Simulation summary

[HISS] monoclinic HgBe₃S₂Te₂ [#8]: calculated VBM–CBM gap = 0.00 eV
[hybrid DFT (HSE06)] Cd2STe [Pmn21]: longest Cd bond length in the first coordination shell = 2.835 Å
[HSE12s+SOC] tetragonal SrCaPd₂Si₂ (strontium calcium palladium silicide) [#99]: volume = 21.9 A^3/atom
[MACE-MPA-0+D3(BJ) (machine-learned potential)] monoclinic ZrSe₂Br₂ [#12], ε_biax = -2.4% in the (001) plane: volume = 26.4 A^3/atom
[hybrid DFT (HSE06)] tetragonal YAsTe [#129]: N(E) within ~0.2 eV of EF = 0.258 states/eV per atom
[rVV10] C2H3HgClN [P21/m]: N(E) within ~0.4 eV of EF = 0.109 states/eV per atom
[DFT (r2SCAN)] InGa2Al3As6 [P3m1], +3% biaxial strain in the (0001) plane: strain energy Es = 20.53 meV per atom, mean in-plane stress σ∥ (positive = tensile) = 4.386 GPa
[rVV10] BiGaSeTe2 [R-3m]: formation enthalpy = -0.22 eV per atom
[hybrid DFT (HSE06)] CaPdAl6 [P4/mmm]: calculated VBM–CBM gap = 0.00 eV
[r2SCAN+D3(BJ)] rhombohedral Cu₂SnCl₆ (copper tin chloride) [#146], ε_biax = -3% in the (0001) plane (remark: without LO-TO splitting): highest-frequency Γ mode without LO–TO splitting = 313 cm⁻¹
[DFT-PBEsol] hexagonal Cd₂InN (cadmium indium nitride) [#194] (remark: without LO-TO splitting): highest-frequency Γ mode without LO–TO splitting = 337 cm⁻¹
[PET-OMat-S (machine-learned potential)] NiAu [P4/nmm], at 8 GPa (remark: without LO-TO splitting): highest-frequency Γ mode without LO–TO splitting = 253 cm⁻¹